Sr2Hf3O8 (C2/m), at 4.5 GPa
functional: PBEsol
calculated energy gap: 4.22 eV